Compound	Symmetry	Method	Result
CsBC	P63/mmc	PBEsol	formation energy from the elements 0.7 eV/atom
Hf6CO2	P-31m	PBEsol+U	calculated electronic band gap 0.0 eV